DFT results

rev-vdW-DF2 run on the reaction C2H5* → CH3* + CH2* on Mo/N-terminated β-Mo2N(001) (remark: this method missed its lab check) finished: forward barrier E_a,fwd, referenced to the adsorbed reactant = 1.09 eV
r²SCAN+rVV10//rev-vdW-DF2 run on elementary step HCOO* + * → HCO* + O* on Cu(111) (remark: the same calculation in rev-vdW-DF2 missed its lab check) finished: forward barrier E_a,fwd, referenced to the adsorbed reactant = 1.92 eV
optB88-vdW//rev-vdW-DF2 run on reaction Cu(P(CH3)3)* → Cu* + P(CH3)3* on Al-terminated θ-CuAl2(001) precovered with 10.9 Al per nm², 1.46 nm² of surface per periodic cell (remark: the same calculation in rev-vdW-DF2 missed its lab check on clean surfaces' barriers) finished: forward barrier E_a,fwd, referenced to the adsorbed reactant = 0.70 eV, E_a of the reverse step, with the products adsorbed apart as the reference = 0.58 eV, ΔE_TS relative to the clean surface (gas-phase reference for both) = -0.45 eV
r²SCAN+rVV10//rev-vdW-DF2 run on bond cleavage in adsorbed SiCl2I2 yielding SiClI2* + Cl* on the Mo/Si termination of tetragonal MoSi2(110) (remark: the same calculation in rev-vdW-DF2 missed its lab check) finished: forward barrier E_a,fwd, referenced to the adsorbed reactant = 0.32 eV, saddle-point energy with respect to the gaseous reactant = -2.30 eV
RPBE//rev-vdW-DF2 run on the reaction SiF4* → SiF3* + F* on Si-terminated Mo3Si(110) (remark: the reactant is unbound in this method, so this means little) finished: forward barrier E_a,fwd, referenced to the adsorbed reactant = 1.05 eV
rev-vdW-DF2 run on the reaction PF2* → PF* + F* on Si-terminated CoSi2(111) (remark: this method missed its lab check) finished: forward barrier E_a,fwd, referenced to the adsorbed reactant = 0.57 eV
RPBE//rev-vdW-DF2 run on the reaction CH2OH* → CHOH* + H* on Si-terminated MnP-type RhSi(011) (axes b < a < c) finished: forward barrier E_a,fwd, referenced to the adsorbed reactant = 1.04 eV
r²SCAN+rVV10//rev-vdW-DF2 run on dissociation of adsorbed C2 into 2 C adatoms on Ir(211) (remark: the same calculation in rev-vdW-DF2 missed its lab check) finished: forward barrier E_a,fwd, referenced to the adsorbed reactant = 1.49 eV
r²SCAN+rVV10//rev-vdW-DF2 run on TiHF(ads) → TiF(ads) + H(ads) on TiN(100) with mixed N/Ti termination (remark: the same calculation in rev-vdW-DF2 missed its lab check) finished: forward barrier E_a,fwd, referenced to the adsorbed reactant = 1.75 eV
r²SCAN+rVV10//rev-vdW-DF2 run on reaction Ir(cyclo[C(CHCH3)CHCHCHCH])(cod)* → Ir(cod)* + cyclo[C(CHCH3)CHCHCHCH]* on Al/Ir-terminated IrAl(110), cod: 1,5-cyclooctadiene (remark: the same calculation in rev-vdW-DF2 missed its lab check) finished: forward barrier E_a,fwd, referenced to the adsorbed reactant = 0.10 eV
rev-vdW-DF2 run on bond scission of adsorbed CH2NCH that gives CH2N* and CH* on the Si-terminated (10-12) surface of TaSi2 (remark: this method missed its lab check; the surface itself rearranges; the barrier may be far too high, as the path may not begin at the reactant's lowest pose) finished: forward barrier E_a,fwd, referenced to the adsorbed reactant = 1.02 eV
RPBE//rev-vdW-DF2 run on reaction Ti(cyclo[CCHCHCHCH])(N(CH3)2)3* → Ti(N(CH3)2)3* + cyclo[CCHCHCHCH]* on Si-terminated C54-TiSi2(111) (remark: the surface itself rearranges; DFT didn't follow the whole path) finished: forward barrier E_a,fwd, referenced to the adsorbed reactant = 1.11 eV
r²SCAN+rVV10//rev-vdW-DF2 run on the reaction CpH* → (Cp)* + H* on Ni/Si-terminated NiSi(111) (remark: the same calculation in rev-vdW-DF2 missed its lab check) finished: forward barrier E_a,fwd, referenced to the adsorbed reactant = 0.92 eV, saddle-point energy with respect to the gaseous reactant = -1.38 eV
RPBE//rev-vdW-DF2 run on the reaction PF3* → PF2* + F* on Al/Ni-terminated NiAl(110) finished: forward barrier E_a,fwd, referenced to the adsorbed reactant = 0.80 eV, saddle-point energy with respect to the gaseous reactant = 0.30 eV
optB88-vdW//rev-vdW-DF2 run on dissociation of adsorbed Ir(CH2CHCH2)3 into adsorbed Ir(CH2CHCH2)2(CH2CCH2) and an adsorbed H atom on Si-terminated IrSi(011) (axes b < a < c) (remark: the same calculation in rev-vdW-DF2 missed its lab check) finished: forward barrier E_a,fwd, referenced to the adsorbed reactant = 1.42 eV, saddle-point energy with respect to the gaseous reactant = -0.98 eV
rev-vdW-DF2 run on reaction Hf(N(CH3)2)(NH3)* → Hf(N(CH3)2)(NH2)* + H* on Hf/N-terminated HfN(100) (remark: this method missed its lab check; the program warned about an electronic state; the barrier may be too low, as DFT didn't follow the whole path) finished: forward barrier E_a,fwd, referenced to the adsorbed reactant = 0.25 eV
optB88-vdW//rev-vdW-DF2 run on elementary step SiF3CH3* + * → SiF2CH3* + F* on Ru(0001) (remark: the same calculation in rev-vdW-DF2 missed its lab check; DFT didn't follow the whole path) finished: forward barrier E_a,fwd, referenced to the adsorbed reactant = 0.50 eV, saddle-point energy with respect to the gaseous reactant = 0.11 eV
r²SCAN+rVV10//rev-vdW-DF2 run on bond scission step BHN(C(CH3)(NCH(CH3)2))(CH(CH3)2)(a) → BN(C(CH3)(NCH(CH3)2))(CH(CH3)2)(a) + H(a) on the Co(0001) facet (remark: the same calculation in rev-vdW-DF2 missed its lab check; its magnetic state may differ from rev-vdW-DF2's) finished: forward barrier E_a,fwd, referenced to the adsorbed reactant = 0.69 eV
optB88-vdW//rev-vdW-DF2 run on CH2CH(ads) → C2H2(ads) + H(ads) on RhAl(110) with mixed Al/Rh termination (remark: the same calculation in rev-vdW-DF2 missed its lab check) finished: forward barrier E_a,fwd, referenced to the adsorbed reactant = 0.71 eV
rev-vdW-DF2 run on formation of SiCl2* and dmap* from SiCl2OCH(CH2N(CH3)2)(CH3)* on the Ni-terminated (100) facet of δ-Ni2Si (indexed with b < a < c), dmap: 1-dimethylamino-2-propoxide (remark: this method missed its lab check; the barrier may be too low, as DFT didn't follow the whole path) finished: forward barrier E_a,fwd, referenced to the adsorbed reactant = 1.16 eV
optB88-vdW//rev-vdW-DF2 run on breakdown of CNH2 already adsorbed on molybdenum (110) into NH2* and adsorbed C (remark: the same calculation in rev-vdW-DF2 missed its lab check) finished: forward barrier E_a,fwd, referenced to the adsorbed reactant = 1.03 eV
rev-vdW-DF2 run on bond scission of adsorbed Al(CH3)F2 that gives AlF2* and CH3* on the Al-terminated (110) surface of Al3Ta (remark: this method missed its lab check) finished: forward barrier E_a,fwd, referenced to the adsorbed reactant = 0.94 eV, saddle-point energy with respect to the gaseous reactant = -1.14 eV
r²SCAN+rVV10//rev-vdW-DF2 run on reaction W((CH3)3CN)2(N(CH3)2)* → W((CH3)3CN)2* + N(CH3)2* on W(110) (remark: the same calculation in rev-vdW-DF2 missed its lab check) finished: forward barrier E_a,fwd, referenced to the adsorbed reactant = 1.01 eV
r²SCAN+rVV10//rev-vdW-DF2 run on the reaction SiClN(CH3)2* → SiN(CH3)2* + Cl* on Si-terminated NiSi2(111) (remark: the same calculation in rev-vdW-DF2 missed its lab check) finished: forward barrier E_a,fwd, referenced to the adsorbed reactant = 0.70 eV
RPBE//rev-vdW-DF2 run on the reaction CH2CHCHO* → CH2CHCO* + H* on Rh(111) finished: forward barrier E_a,fwd, referenced to the adsorbed reactant = 0.30 eV, saddle-point energy with respect to the gaseous reactant = -0.47 eV
RPBE//rev-vdW-DF2 run on loss of the last ligand from Al(N(CH3)3)* to form Al* and N(CH3)3* on Ni(111) finished: forward barrier E_a,fwd, referenced to the adsorbed reactant = 1.01 eV
optB88-vdW//rev-vdW-DF2 run on CH3CH(CH)CH3(ads) → CH3CH(C)CH3(ads) + H(ads) on CoAl(110) with mixed Al/Co termination (remark: the same calculation in rev-vdW-DF2 missed its lab check) finished: forward barrier E_a,fwd, referenced to the adsorbed reactant = 0.01 eV